Crystal  Symmetry  Case  Functional  Atomic volume [Å³ per atom]
ordered ZnGe0.5Si0.5N2  Pc  -1% uniaxial strain along [001]  DFT (PBEsol)  10.7
NbMoS4  R3m  +0.8% uniaxial strain along [1-100]  GFN1-xTB (tight binding)  16.8
ordered CdS0.5Se0.5  Pmn2_1  -  DFT (PBEsol)  26.5
ordered TiGe0.5Si1.5  C2  -  PET-OMat-S (machine-learned potential)  14.7